{"compound": "monoclinic IrTlP2S7", "space_group": "C2", "method": "r²SCAN", "hole effective mass at 4 degrees from the crystallographic a direction [m0]": 1.8, "hole effective mass along the b axis [m0]": 5.8, "mh* (4° from c*) [m0]": 6.8}
{"compound": "CuI-V", "method": "r2SCAN+rVV10", "energy above the convex hull [meV/atom]": 27, "cohesive energy [eV/atom]": 2.96, "D_calc [g cm⁻³]": 6.06, "energy of formation including the spin-orbit interaction [eV/atom]": -0.153, "lab value": "CuI (F-43m): cohesive energy = 124.6 kcal/mol (298 K), formation enthalpy = -0.3526 eV/atom (from solid iodine); CuI (zincblende, F-43m): density = 5.667 g/cm³"}
{"compound": "monoclinic TaAm2ScO6", "space_group": "P2_1/c", "method": "r²SCAN", "NN Ta–O separation [angstrom]": 2.01, "NN Sc–O separation [angstrom]": 2.11, "NN Am–O separation [angstrom]": 2.48}
{"compound": "LiCaNb2O6F", "space_group": "I-4m2", "method": "r2SCAN shifted to the HSE06 gap", "refractive index in the long-wavelength limit": 1.94, "electronic part of the relative permittivity (εel)": 3.78, "index of refraction at 589 nm": 1.99, "static electronic birefringence": 0.003, "Δn at 589 nm": 0.019, "constringence": 29}
{"compound": "monoclinic MoV2Te5Se", "space_group": "Cm", "method": "r2SCAN+rVV10", "shear elastic modulus [GPa]": 20.7, "Young's modulus [GPa]": 51.5, "lateral contraction ratio ν": 0.24, "D_calc [g cm⁻³]": 6.73, "hydrostatic bulk modulus [GPa]": 26.9, "universal anisotropy index (5G_V/GR + KV/KR − 6)": 2.1}
{"compound": "rhombohedral FeYSr3O6", "space_group": "R-3c", "method": "r2SCAN+U", "density-of-states mass of conduction electrons [m0]": 20, "effective density of states in the conduction band at room temperature [per cm³]": 2.2e+21, "spacing of the two lowest conduction bands in the spin channel of the CBM [eV]": 0.22, "effective hole mass [m0]": 25, "hole density-of-states effective mass [m0]": 17, "NV (300 K) [per cm³]": 1.7e+21}
{"compound": "orthorhombic Al2ZnCuLa", "space_group": "Imm2", "method": "r²SCAN", "absorptive part of the interband relative permittivity at 0.5 eV": 50, "absorptive part of the interband relative permittivity at 0.75 eV": 38, "absorptive part of the interband relative permittivity at 1 eV": 27, "absorptive part of the interband relative permittivity at 1.25 eV": 22, "absorptive part of the interband relative permittivity at 1.5 eV": 21, "absorptive part of the interband relative permittivity at 2 eV": 21}
{"compound": "rhombohedral TaLaN2", "space_group": "R-3m", "method": "r²SCAN", "small-sphere absorption in water over the 400–700 nm range [μm²/μm³]": 38, "small-sphere absorption in water over the 700–1350 nm range [μm²/μm³]": 3.7}
{"compound": "rhombohedral Au2Eu3", "space_group": "R-3", "method": "r²SCAN", "mean net atomic charge of Eu from Bader analysis [e]": 1.09, "mean net atomic charge of Au from Bader analysis [e]": -1.63}
{"compound": "hexagonal Nb4C2AsP", "space_group": "P-6m2", "method": "r²SCAN", "Re(ε) at 633 nm": -0.12, "imaginary dielectric function ε2(633 nm)": 22}
{"compound": "tetragonal BiZn2Pd9", "space_group": "P4/mmm", "method": "r²SCAN", "11 component of the elastic stiffness tensor in Voigt notation [GPa]": 185, "12 component of the elastic stiffness tensor in Voigt notation [GPa]": 145, "13 component of the elastic stiffness tensor in Voigt notation [GPa]": 148, "33 component of the elastic stiffness tensor in Voigt notation [GPa]": 181, "44 component of the elastic stiffness tensor in Voigt notation [GPa]": 60.6, "66 component of the elastic stiffness tensor in Voigt notation [GPa]": 54.9}
{"compound": "monoclinic ScBi2Na3Te6", "space_group": "C2/m", "method": "r2SCAN+rVV10", "atomic volume [Å^3/atom]": 31.1}